kurgantaite (SrCaB<sub>5</sub>O<sub>9</sub>Cl·H<sub>2</sub>O) / r2SCAN (remark: signs depend on the cell's orientation) / linear electrooptic coefficient r42 (ionic term): 2.61 pm/V / linear electrooptic coefficient r12 (ionic term): 2.60 pm/V / linear electrooptic coefficient r62 (ionic term): -1.94 pm/V / linear electrooptic coefficient r51 (ionic term): 1.04 pm/V / linear electrooptic coefficient r32 (ionic term): 1.42 pm/V / linear electrooptic coefficient r13 (ionic term): 0.87 pm/V
half-Heusler TaFeSb / r2SCAN (remark: signs depend on the cell's orientation) / linear electrooptic coefficient r41 (ionic term): -0.93 pm/V
Ag<sub>2</sub>Ga<sub>2</sub>TeS<sub>3</sub> (C2) / r2SCAN (remark: signs depend on the cell's orientation) / linear electrooptic coefficient r32 (ionic term): -1.17 pm/V / linear electrooptic coefficient r43 (ionic term): -0.94 pm/V / linear electrooptic coefficient r52 (ionic term): -0.81 pm/V / linear electrooptic coefficient r63 (ionic term): -0.63 pm/V / linear electrooptic coefficient r41 (ionic term): -0.72 pm/V / linear electrooptic coefficient r22 (ionic term): -0.17 pm/V
Al<sub>2</sub>GeTe (I-42d) / r²SCAN and r²SCAN+rVV10 (remark: signs depend on the cell's orientation) / linear electrooptic coefficient r63 (ionic term): -0.13 pm/V / linear electrooptic coefficient r41 (ionic term): -0.27 pm/V
MgZn3Se4 (I-42m) / r2SCAN (remark: signs depend on the cell's orientation) / linear electrooptic coefficient r63 (ionic term): 0.12 pm/V / linear electrooptic coefficient r41 (ionic term): 0.07 pm/V
Ba2YAlS5 (Cmc21) / r²SCAN and r²SCAN+rVV10 (remark: signs depend on the cell's orientation) / linear electrooptic coefficient r23 (ionic term): -1.09 pm/V / linear electrooptic coefficient r42 (ionic term): -0.59 pm/V / linear electrooptic coefficient r33 (ionic term): -0.41 pm/V / linear electrooptic coefficient r13 (ionic term): 0.09 pm/V / linear electrooptic coefficient r51 (ionic term): -0.04 pm/V
Ca4GeSe5 (I4) / r²SCAN and r²SCAN+rVV10 (remark: signs depend on the cell's orientation) / linear electrooptic coefficient r33 (ionic term): -8.02 pm/V / linear electrooptic coefficient r51 (ionic term): -4.03 pm/V / linear electrooptic coefficient r13 (ionic term): -0.62 pm/V / linear electrooptic coefficient r41 (ionic term): 0.59 pm/V
YTa(PO<sub>4</sub>)<sub>2</sub>(SO<sub>4</sub>) (Cc) / r2SCAN (remark: signs depend on the cell's orientation) / linear electrooptic coefficient r11 (ionic term): -2.24 pm/V / linear electrooptic coefficient r33 (ionic term): 0.91 pm/V / linear electrooptic coefficient r21 (ionic term): 0.61 pm/V / linear electrooptic coefficient r23 (ionic term): -1.05 pm/V / linear electrooptic coefficient r42 (ionic term): -0.70 pm/V / linear electrooptic coefficient r13 (ionic term): 0.01 pm/V
Y2MgSnO6 (R3) / r2SCAN (remark: signs depend on the cell's orientation) / linear electrooptic coefficient r13 (ionic term): 1.67 pm/V / linear electrooptic coefficient r22 (ionic term): 0.83 pm/V / linear electrooptic coefficient r11 (ionic term): -0.36 pm/V / linear electrooptic coefficient r33 (ionic term): -0.32 pm/V / linear electrooptic coefficient r51 (ionic term): -0.02 pm/V / linear electrooptic coefficient r41 (ionic term): -0.18 pm/V
BaAg2SiSe2S2 (C2) / r²SCAN and r²SCAN+rVV10 (remark: signs depend on the cell's orientation) / linear electrooptic coefficient r32 (ionic term): -2.06 pm/V / linear electrooptic coefficient r43 (ionic term): -2.00 pm/V / linear electrooptic coefficient r12 (ionic term): 1.55 pm/V / linear electrooptic coefficient r61 (ionic term): 1.38 pm/V / linear electrooptic coefficient r22 (ionic term): -0.09 pm/V / linear electrooptic coefficient r63 (ionic term): -0.63 pm/V
SrAl<sub>12</sub>O<sub>19</sub> (P6<sub>3</sub>mc) / r2SCAN (remark: signs depend on the cell's orientation) / linear electrooptic coefficient r33 (ionic term): 1.17 pm/V / linear electrooptic coefficient r51 (ionic term): -0.12 pm/V / linear electrooptic coefficient r13 (ionic term): 0.11 pm/V
ordered AlSb<sub>0.5</sub>As<sub>0.5</sub> (I-42d) / r²SCAN and r²SCAN+rVV10 (remark: signs depend on the cell's orientation) / linear electrooptic coefficient r41 (ionic term): -0.57 pm/V / linear electrooptic coefficient r63 (ionic term): -0.59 pm/V
Sr<sub>2</sub>ZnSbAs (Cmc2<sub>1</sub>) / r²SCAN and r²SCAN+rVV10 (remark: signs depend on the cell's orientation) / linear electrooptic coefficient r51 (ionic term): -0.25 pm/V / linear electrooptic coefficient r23 (ionic term): -1.13 pm/V / linear electrooptic coefficient r13 (ionic term): 0.21 pm/V / linear electrooptic coefficient r33 (ionic term): -0.39 pm/V / linear electrooptic coefficient r42 (ionic term): 0.02 pm/V
ordered Mg<sub>0.5</sub>Cd<sub>0.5</sub>Te (R3m) / r²SCAN and r²SCAN+rVV10 (remark: signs depend on the cell's orientation) / linear electrooptic coefficient r33 (ionic term): 0.14 pm/V / linear electrooptic coefficient r22 (ionic term): -0.40 pm/V / linear electrooptic coefficient r13 (ionic term): -0.43 pm/V / linear electrooptic coefficient r51 (ionic term): -0.36 pm/V
Sm<sub>3</sub>WO<sub>6</sub>(BO<sub>3</sub>) (P6<sub>3</sub>) / r2SCAN (remark: signs depend on the cell's orientation) / linear electrooptic coefficient r33 (ionic term): 1.68 pm/V / linear electrooptic coefficient r41 (ionic term): -0.10 pm/V / linear electrooptic coefficient r51 (ionic term): 0.00 pm/V / linear electrooptic coefficient r13 (ionic term): 0.10 pm/V
ordered Ga<sub>0.875</sub>Al<sub>0.125</sub>P (F-43m) / r2SCAN (remark: signs depend on the cell's orientation) / linear electrooptic coefficient r41 (ionic term): -0.52 pm/V